Computed values

[HSE06 on r²SCAN geometries] low-density amorphous InGaZnO4 (4.75 g/cm³), Ga atom (bonded to 4 O; 3.66 Å from the defect) at interstitial H (charge +1; as a hydroxyl; nearest metals Ga at 2.5 Å, In at 2.8 Å, In at 2.9 Å, In at 3.0 Å and In at 3.0 Å) (remark: such values missed their lab check; a learned potential made the glass; includes a lasting rearrangement of the glass): quadrupole coupling C_Q of ⁷¹Ga = 22.5 MHz